Simulation summary

crystal & system & theory & remark & result \\
\hline
N-on-O substitutional defect near the amorphous HfO2/amorphous In3GaZn2O8 heterointerface & a-In3GaZn2O8 side, 2.6 Å from interface 1, local coordination 3 In + 1 Zn & HSE06 & one site in one model; a metastable level; the glass itself may hold the carrier; this method missed its lab check & vertical trap level ET − EV(a-In3GaZn2O8) for charge 0 → -1 2.31 eV; reorganisation energy released in charge state -1 after vertical charge transition from 0 1.03 eV; vertical trap level ET − EV(a-In3GaZn2O8) for charge -1 → 0 0.35 eV; reorganisation energy released in charge state 0 after vertical charge transition from -1 0.93 eV; 1D configuration coordinate offset ΔQ, charge states 0/-1 3.6 amu^½ Å \\
Zn-on-Al substitutional defect near the amorphous Al2O3/amorphous In3GaZn2O8 heterointerface & interface 1, depth 5.2 Å into a-Al2O3, 5 oxygen neighbors & HSE06 & one site in one model; the glass itself may hold the carrier; this method missed its lab check; includes rebonding & vertical trap level ET − EV(a-In3GaZn2O8) for charge 0 → -1 2.22 eV; reorganisation energy released in charge state -1 after vertical charge transition from 0 1.45 eV; 1D configuration coordinate offset ΔQ, charge states 0/-1 5.4 amu^½ Å \\